Computed values

CrFe$_3$Mg$_2$O$_8$ [#166] | r2SCAN+U | net magnetic moment μ: 0.86 μ_B/atom
anhydrous magnesium perchlorate [#119] | r2SCAN meta-GGA | net magnetic moment μ: 0.00 μ_B/atom
inverse trirutile MoCr$_2$O$_6$ | r2SCAN+U+rVV10 | net magnetic moment μ: 0.00 μ_B/atom
dicesium selenide [#164] | rev-vdW-DF2 | net magnetic moment μ: 0.00 μ_B/atom
Co$_3$Ta [#139] | r2SCAN meta-GGA | net magnetic moment μ: 0.74 μ_B/atom
FeRbOF$_2$ [#46] | r2SCAN+U | net magnetic moment μ: 0.00 μ_B/atom
Eu3(BO3)(PO4) [R3m] | r2SCAN+rVV10 (remark: the magnetic order is undecided) | net magnetic moment μ: 1.75 μ_B/atom
RhLaSi [#129] | r2SCAN meta-GGA | net magnetic moment μ: 0.00 μ_B/atom